Computed values

Within rev-vdW-DF2, the reaction MoOCl* → MoO* + Cl* on Mo(111) is found to have a length of the breaking Mo-Cl bond in the transition state of 3.17 angstrom, a ν_imag of the transition state (magnitude, slab frozen) of 67 1/cm, a net QTAIM charge on the adsorbate in the transition state of -1.16 e and a ΔZPE‡ (forward) of -0.02 eV.